Computed values

monoclinic Mn$_{2}$SeTe in Cm, No. 8 by DFT-PBEsol → directional harmonic mean hole mass ⟨1/m$_{h}$*⟩⁻¹ 0.893 m₀, G$_{VRH}$ 8.33 GPa, Hill-averaged Young's modulus 23.38 GPa, largest local magnetic moment (spin contribution) 4.045 μ_B, isotropic Poisson ratio (VRH) 0.404, polycrystalline longitudinal sound velocity 3.167 km/s
Cs$_{2}$AgBiCl$_{6}$ double perovskite in Fm-3m, No. 225, (001) plane strained biaxially by -1.5% by GLLB-SC → directional harmonic mean hole mass ⟨1/m$_{h}$*⟩⁻¹ 0.475 m₀